Simulation summary

1. CH₃CHCH₂ on a ScSi(010) surface terminated by both Sc and Si atoms (indexed with c < a < b): rev-vdW-DF2 shortest C–Sc bond length between adsorbate and surface 2.25 Å, shortest H–Sc bond length between adsorbate and surface 2.26 Å, longest intra-adsorbate C-H bond length 1.13 Å, maximum C-C bond length within the adsorbate 1.52 Å